{"compound": "Nb₈Te₃S", "space_group": "I4mm", "method": "HSE06+D3(BJ)", "theoretical bandgap energy [eV]": 0.00}